Calculated properties

Within LAK on r2SCAN geometries, an O atom (bonded to 2 In and 1 Ga; to 3 In and 1 Ga without the defect; 3.24 Å from the defect) at an O vacancy holding one H (charge -1; as H on metal; the missing O was bonded to 2 In, 1 Ga and 1 Zn; nearest metals Zn at 2.1 Å, Ga at 2.2 Å, In at 2.6 Å, Ga at 3.2 Å and In at 3.2 Å) in amorphous InGaZnO4 of low density (4.75 g/cm³) (remark: such values missed their lab check; a learned potential made the glass; it may ionize in a larger cell; metals trap two of the electrons, and in HSE06 such forms are almost never as stable as charge +1; includes a lasting rearrangement of the glass) is found to have a C_Q(¹⁷O) of 2.03 MHz.